Simulation summary

* ZrTi2N3 (I4/mmm), neutral titanium vacancy (V_Ti), simulation box of 30 atoms: PBEsol near-Fermi-level density of states (DOS, window half-width ≈ 0.4 eV) 0.301 states/eV per atom
* C3NH5Br (P-1), sheet, 2-layer-thick film: HISS calculated VBM–CBM gap 5.4 eV